CuNaSe (space group Cmme, #67), ε_biax = -2% in the (001) plane; r²SCAN (remark: doubtful: it relaxed to a cell whose proportions differ from the given one's by over 8%); optical absorption threshold at 10 per micron: 3.201 eV; reflectance at 589 nm: 16.99 %; 589 nm refractive index: 2.402; extinction coefficient κ (λ = 589 nm): 0.001; 193 nm refractive index: 1.674; extinction coefficient κ (λ = 193 nm): 1.518